Computed values

Q: What does G0W0 from HSE06 give for orthorhombic BiCdS2Cl (Pnma)?
A: The minimum direct G0W0 band gap (HSE06 starting point) is 3.16 eV and the minimum direct gap minus fundamental gap (G0W0 on HSE06) is 0.00 eV.

Q: What does r²SCAN give for Pd2InGa (P4/mmm)?
A: The computed bandgap is 0.00 eV.

Task: estimate the r²SCAN result for tetragonal CaIrSi3 (I4mm).
Answer: Si-p PDOS at EF 0.186 per eV per atom of any kind

Task: estimate the r²SCAN result for MnIBr (Pmn21).
Answer: E_f -0.97 eV/atom